First-principles data

formula & symmetry & case & functional & result \\
\hline
ZrS$_3$ & - & nanosheet & PBEsol & ionization energy 5.93 eV \\
NaNbO3 & R3c & (11-20) surface, 5.5 Å film & PBEsol & surface energy 0.76 J/m2 \\